First-principles data

| crystal | symmetry | system | theory | remark | result | experimental value |
|---|---|---|---|---|---|---|
| CaYAuGe | No. 216 | - | PET-OMAD-S (machine-learned potential) | - | longitudinal speed of sound in a polycrystal 3.949 km/s; transverse speed of sound in a polycrystal 2.187 km/s; elastic Debye temperature 257.3 K | - |
| Co3Si(001) | No. 63 | 5.5 Å thin film | hybrid DFT (HSE06) | doubtful: it includes the strain energy of another functional's geometry | surface energy 1.27 J/m2 | - |
| MoPt2Cu | P4/mmm | Re substituting for Mo, 1 in 8 | OFR2 | - | density of states within about 0.4 eV of the Fermi level 0.585 states/eV per atom | - |
| Mn7As2P2 | No. 38 | - | BEEF-vdW | - | density of states within about 0.4 eV of the Fermi level 0.762 states/eV per atom; spin polarisation near the Fermi level -25.99 %; largest spin moment on one atom 3.665 μB | - |
| La4YGa5(101) | No. 123 | 14.4 Å thin film | hybrid DFT (HSE06) | - | calculated band gap 0.00 eV | - |
| Ru5Ni2(0001) | No. 166 | 14.8 Å thin film | DFT (r2SCAN) | - | work function 5.34 eV | - |
| Cr2ZnC | No. 194 | neutral zinc vacancy, 32 atoms per supercell | DFT-PBEsol | - | density of states within about 0.4 eV of the Fermi level 0.883 states/eV per atom; spin polarisation near the Fermi level 3.07 % | - |
| Hf5MoN6 | No. 187 | neutral hafnium vacancy (site 3 of 3), supercell size: 48 atoms, reference: pure elements | DFT (r2SCAN) | - | formation energy 1.81 eV | - |
| Zr6FeSi2 | No. 157 | neutral silicon vacancy, supercell size: 27 atoms, reference: pure elements | optPBE-vdW | doubtful: it includes the strain energy of another functional's geometry | formation energy 3.34 eV | - |
| ScPdAg | No. 107 | cobalt dopant on a palladium site, 1 of 9 replaced | BEEF-vdW | - | density of states within about 0.4 eV of the Fermi level 0.598 states/eV per atom; spin polarisation near the Fermi level -8.42 %; net spin moment of the cell 1.348 μB; largest spin moment on one atom 1.444 μB | - |
| W3VS4Se4 | Cm | neutral W vacancy (site 1 of 3), 24-atom cell, from the pure elements | HSE06+D3(BJ) | doubtful: it includes the strain energy of another functional's geometry | formation energy 6.02 eV | - |
| HfSn2S2Se4 | No. 12 | - | rev-vdW-DF2 | doubtful: it includes the strain energy of another functional's geometry | formation energy -0.68 eV/atom | - |
| SiGe | Pnnm | (001) surface, 7.9 Å film, hydrogen-capped | hybrid DFT (HSE06) | - | calculated band gap 1.88 eV | Si0.5Ge0.5 (alloy, amorphous): optical gap 1.43 eV (film, hydrogenated a-Si,Ge:H, about 50 at.% Ge, magnetron sputtered, Tauc plot) |
| Hf2Pt9Bi | No. 123 | neutral hafnium-on-platinum antisite (site 3 of 4), 24 atoms per supercell | optB86b-vdW | - | density of states within about 0.4 eV of the Fermi level 0.496 states/eV per atom | - |
| Ni2Si | Pmmn | (010) surface, 3.8 Å film | hybrid DFT (HSE06) | - | work function 5.00 eV | Ni2Si (Pnma): work function 4.94 eV |
| CaIn2Ga2 | No. 139 | neutral interstitial calcium, supercell size: 25 atoms, reference: pure elements | DFT-PBEsol | - | formation energy 1.00 eV | - |